Simulation summary

Co4PdPt3 [Cm], strained +0.75% in shear between [100] and [010] by GGA-PBEsol → calculated VBM–CBM gap 0.00 eV
TaPt2S3Se3 [Cm] by r²SCAN+rVV10 → density of states within about 0.2 eV of the Fermi energy 0.486 states/eV per atom